DFT results

compound, space group, method, volume [Å³ per atom]
RbRhSn3, P63/mmc, r2SCAN+rVV10, 25